First-principles data

compound; symmetry; case; functional; remark; result
In-Ga-Zn oxide (amorphous, 2:1:3 metal atomic ratio); -; "metal with the most spin at an O vacancy holding one H (charge 0; with one electron trapped on metals)"; LAK on r2SCAN geometries; "not checked against measurements; a learned potential made the glass; the isotropic part lacks core polarization; such forms are almost never the stable ones; most sites may ionize in a larger cell; some sites aren't minima in HSE06; some sites have a separate and much higher structure than the next lower charge's"; "isotropic ¹¹⁵In hyperfine coupling, mean over 6 sites where that is In 3302 MHz; minimum isotropic ¹¹⁵In hyperfine coupling constant among 6 sites where that atom is In 1651 MHz; isotropic ¹¹⁵In HFCC (maximum over 6 sites with In as that atom) 5365 MHz; 1σ scatter of the ¹¹⁵In Fermi contact term A_iso across 6 sites where that is In 1463 MHz"
the aqueous oxidation of the Ge-Ge bond of Ge(OH)2F-GeH3 (a cluster model of germanium) by HO2⁻; -; 3 further explicit waters, etchant at 1 mol/L, multistep oxidation; ωB97M-V/C-PCM//B3LYP-D4; "this method missed its lab check; probably too high, as this functional overestimates saddles with a long O-O bond"; relative free energy ΔG of transition state 2 (Ge–O formation with rupture of Ge–Ge and O–O) at 25 °C with the separated reactants taken as zero 42.0 kJ mol⁻¹
reaction Ti(N(CH3)2)Cp(NH)* + H* → TiCp(NH)* + HN(CH3)2* on N/Ti-terminated TiN(100); -; -; harmonic transition-state theory on rev-vdW-DF2; "this method missed its lab check on barriers; the saddle is only one stage's, and another may be higher; DFT didn't follow the whole path"; "log10 of the forward rate constant in s⁻¹ at 200 °C, per site at unit coverages -2.6; log10 of the forward rate constant in s⁻¹ at 300 °C, per site at unit coverages 0.2; log10 of the forward rate constant in s⁻¹ at 400 °C, per site at unit coverages 2.1; log10 of the reverse rate constant in s⁻¹ at 300 °C, per site at unit coverages 5.8"
layered hexagonal (held flat) Al0.75Sc0.25N with Zr on 6.25% of the cation sites and compensating vacancies on 2.08% of the cation sites; -; clamped to the wurtzite phase's (0001) plane at -1% biaxial strain, one quasi-random Al32Sc12Zr3N48 cell; PBEsol; not checked against measurements; "a-axis lattice constant 3.251 Å; unit-cell dimension along the c axis 4.529 Å"
diffusion of Si atoms along the Σ5 (210) symmetric tilt grain boundary ([001] tilt axis) in bcc Mo; -; -; RPBE; "the same calculation in r2SCAN missed its lab check; may depend on the cell's width"; "Q along [1-20] (formation + migration) 3.59 eV; minimum activation energy over directions, referenced to bulk diffusion -1.18 eV; Qgb,min − Q_bulk + E_seg -2.52 eV"
diamond-cubic Ge; Fd-3m; Fe_Ge, at the measured lattice, charge -2, spin 2, about D2d symmetry, nucleus: Ge with 4 Ge at 2.44 to 2.46 Å, 3.97 Å from the atom with the most spin, mean of 8 alike; DD-PBE0 on HSE06 geometries; -; net spin within the atom's Voronoi cell 0.023 electrons
gas-phase dissociation ScH(tBu)2⁺ → ScH(tBu)⁺ + tBu; -; -; ωB97M-V//ωB97X-D3(BJ); not checked against measurements; energy of dissociation at 0 K 1.43 eV
anion-doped polar o-HfO2 with 3.12% of the anion sites occupied by N and 1.56% of the O sites vacant as charge compensation; -; (001) film, 0% biaxial, Hf32O61N2 cell, uniform reversal (polar and spacer layers interchange); PBEsol; not checked against measurements; "ΔEsw (switching barrier) 71.1 meV per formula unit; reaction energy of polarization switching, E_final − E_initial, without dopant rearrangement 33.2 meV per formula unit; half the switched polarization along c 52.4 μC/cm²"